First-principles data

With DFT (PBE), we obtain for a (11-20) slab of Ga4AlAs5 (R3m, no. 160) (8.1 Å film) an electron affinity (EA) of 4.0 eV.
Experimentally, In2O3 (Ia-3) has an electron affinity of 4.3 eV. Calculations on the (0001) surface of corundum-type In2O3 (R-3c) (4.9 Å film) with RPBE yield an electron affinity (EA) of 4.3 eV.
With PW91, we obtain for the (110) surface of zinc-blende SiGe (F-43m) (5.9 Å film, hydrogen-capped) an electron affinity (EA) of 3.2 eV.
With DFT (PBEsol), we obtain for a (110) slab of β-Y2Si2O7 (C2/m, no. 12) (10.7 Å film) an electron affinity (EA) of 2.1 eV.
With DFT (PBEsol), we obtain for the (11-20) surface of Mg2AsI (P3m1) (8.2 Å film) an electron affinity (EA) of 3.7 eV.
With DFT (PBE), we obtain for a sheet of MoPBr (remark: doubtful) an electron affinity (EA) of 3.2 eV.
With PBE+D3(BJ), we obtain for a sheet of AgP2BiSe6 (R-3, no. 148) (3 layers) (remark: doubtful) an electron affinity (EA) of 4.3 eV.
Calculations on a (110) slab of MgCdSe2 (I-42d, no. 122) (4.2 Å film) with PBE+D3(BJ) yield an electron affinity (EA) of 3.4 eV.
Calculations on a (10-10) slab of 4H-SiC (10.7 Å film, hydrogen-capped) with r2SCAN meta-GGA yield an electron affinity (EA) of 2.2 eV.
Calculations on a (110) slab of Sc2AlN3 (I4/mmm, no. 139) (6.6 Å film) with DFT-LDA yield an electron affinity (EA) of 3.2 eV.
With HSE06@PBE, we obtain for a sheet of GeS2 (P42/nmc, no. 137) (2 layers) an electron affinity (EA) of 4.0 eV.
In the lab, SnS2 (P-3m1) shows an electron affinity of 4.24 eV. With PBEsol+D3, we obtain for a sheet of 4H-SnS2 (P63mc) (1 layer) an electron affinity (EA) of 5.2 eV.
Measurements on TiO2 (rutile, P42/mnm) find an electron affinity of 4 eV. Calculations on a (001) slab of TiO2 (Pnma, no. 62) (18.0 Å film) with DFT (PBEsol) yield an electron affinity (EA) of 4.0 eV.
Calculations on a (11-20) slab of Hg2SeTe (P3m1, no. 156) (6.7 Å film) with DFT (PBEsol) yield an electron affinity (EA) of 4.3 eV.
Calculations on a (11-20) slab of CdGePAs (R3m, no. 160) (8.2 Å film) with DFT (PBEsol) yield an electron affinity (EA) of 4.6 eV.
Calculations on a (11-20) slab of NaHFCl (R3m, no. 160) (4.1 Å film) with PBE0@PBE yield an electron affinity (EA) of 1.5 eV.